Calculated properties

B3LYP-D4/C-PCM gives transition state 3 for Si-N bond scission of Si(NH2)2(OH)-NHSiH3 (cluster model of Si3N4) by H2O in water (6 further explicit waters, in pure water, associative path; at this point: 2 H transfers) a Si(central)–N(leaving) bond length of 1.733 Å and an absolute value of the imaginary frequency of 801 cm^-1.